Calculations on Mo segregated at the Σ3 (112)[1-10] symmetric tilt grain boundary in fcc Cu (areal solute density 1/0.63 nm⁻²) with DFT (r2SCAN) (remark: not checked against measurements) yield a ΔE_seg,FS from substitutional bulk Cu, solute in as-cleaved position, negative if bound of 0.25 eV. Calculations on Sn at the coincidence interface of Cu(111) with two sheets of 2H-MoS2 (area per solute 1.04 nm², supercell with 19:12 surface cells, rotation angle 6.6°, in-plane strains in MoS2 of -0.2% and -0.2%) with r²SCAN+rVV10 (remark: not checked against measurements; an idealized interface, with no sites tried inside the MoS2) yield a free-surface segregation energy of a solute from a substitutional site in bulk Cu to the Cu fracture surface (negative if bound) of -1.55 eV. With DFT (r2SCAN), we obtain for phosphorus at the coincidence-lattice interface between Cu(111) and the N-terminated (000-1) face of wurtzite-structure AlN (area per solute 0.72 nm², supercell with 13:9 surface cells, rotation angle 13.9°, in-plane strains in AlN of -2.2% and -2.2%) (remark: not checked against measurements; an idealized interface, with no sites tried inside the AlN; the cell's two interfaces act on each other across the thin layer; the fracture surfaces are metastable; the conductor would break within itself first) a free-surface segregation energy of a solute from a substitutional site in bulk Cu to the Cu fracture surface (negative if bound) of -1.74 eV. With r²SCAN+rVV10, we obtain for Si at the coherent interface of Cu(111) with two sheets of h-BN (one solute atom per 0.66 nm², matched at 1:1 surface cells, rotated by 0°, BN strained by 0.7% and 0.7%) (remark: not checked against measurements; an idealized interface, with no sites tried inside the BN; includes a transfer of charge that parted faces wouldn't have) a free-surface segregation energy of a solute from a substitutional site in bulk Cu to the BN fracture surface (negative if bound) of 4.45 eV.